## interstitial-type O defect near the boundary of non-crystalline ZrO₂ on non-crystalline SiO₂, host a-ZrO₂, depth from interface 1: 0.6 Å, bonded neighbors: 2 O at q = +2, 2 Si and 1 Zr at q = -2
HSE06 hybrid DFT results
remark: one site in one model; a metastable level; the defect moves or rebonds away from this site; this method missed its lab check
Et − Ev (+1/0), a-ZrO₂: 1.57 eV
depth of the (+1/0) defect level below the conduction band edge of amorphous ZrO₂: 3.49 eV
Et − Ev (+1/0), a-SiO₂: 2.33 eV
depth of the (+1/0) defect level below the conduction band edge of amorphous SiO₂: 5.14 eV

## vacant O site near the boundary between non-crystalline ZrO₂ and non-crystalline Al₂O₃, within non-crystalline Al₂O₃, 0.1 Å from interface no. 1
HISS results
remark: one site in one model; a metastable level in HSE06; the glass itself may hold the carrier; includes a wider rearrangement of the stack; a lower structure may be missing; the same calculation in HSE06 missed its lab check
Et − Ev (+2/+1), a-ZrO₂: 5.33 eV